Calculated properties

[r2SCAN] indium yttrium scandium nitride (In4YSc3N8) (P3m1, trigonal): atomic volume = 15.4 Å³ per atom
[RPBE] GaAlCO (P3m1): atomic volume = 12.7 Å³ per atom
[CHGNet 0.3.0 (machine-learned potential)] Ga4Al2N3P3 (P3m1, trigonal), (0001)-plane biaxial strain: +1%: atomic volume = 15.7 Å³ per atom
[EAM (force field)] intermetallic FePtPdNi (Pmmm, orthorhombic), under uniaxial strain of +2% in the [001] direction: atomic volume = 12.9 Å³ per atom